Simulation summary

mBEEF predicts that RuVNb [I4mm, tetragonal] has a density of states within about 0.2 eV of the Fermi energy of 0.761 states/eV per atom and a Fermi-surface average of vF of 4.337 10⁵ m/s.

DFT (PBEsol) gives Pt3Ru2 [R-3m, rhombohedral] a density of states within about 0.2 eV of the Fermi energy of 1.032 states/eV per atom, a Voigt–Reuss–Hill shear modulus of 120.8 GPa, a Hill Young's modulus EH of 320.1 GPa, an elastic stiffness coefficient c11 of 546.7 GPa, an elastic stiffness coefficient c12 of 218.3 GPa and an elastic stiffness coefficient c13 of 185.4 GPa.